Formula & System & Method & Remark & Result \\
\hline
pristine Ge(100) in the p(2×2) asymmetric-dimer structure & band of the C-C stretch of CH3 bonded to C (mixed with the rock of CH3 bonded to N; the highest in wavenumber of 3 such; one mode per cell) at the reacting site after the step Hf(NEtMe)4 → Hf(NEtMe)3* + NEtMe*, simulation cell of 1.3 nm² & rev-vdW-DF2 & not checked against measurements; the product may have lower forms & surface-normal component of the infrared intensity per cell 0.0 km/mol \\
zinc blende ZnO with Mn on 25% of the cation sites & stress-free, one quasi-random Zn36Mn12O48 cell & HSE06 on r2SCAN+rVV10 geometries & not checked against measurements; an electronic state is unsure & VBM position with the wurtzite VBM as zero, anion-aligned -0.04 eV; conduction-band offset relative to the wurtzite phase, aligned at the anions -0.12 eV \\
gaseous SnFBr3 & name: tribromofluorotin & G0W0@ωB97X-D3(BJ)//ωB97X-D3(BJ) & not checked against measurements & ionization energy of occupied level 8, counted from the highest, degenerate levels grouped 24.7 eV; ionization energy of occupied level 9, counted from the highest, degenerate levels grouped 25.3 eV; ionization energy of occupied level 10, counted from the highest, degenerate levels grouped 35.8 eV \\
surface reaction Al(CH$_{3}$)Cl_ads → AlCl_ads + CH$_{3}$_ads on Ni$_{2}$Al$_{3}$(10$\bar{1}$1), Al termination & - & rev-vdW-DF2 & this method missed its lab check; the barrier may be too low, as DFT didn't follow the whole path & activation energy from the adsorbed reactant 0.42 eV \\